Simulation summary

According to DFT-PBEsol, the (110) surface of TaWGe2Si2 in P4/mmm (9.3 Å film) has a surface energy of 2.19 J/m2.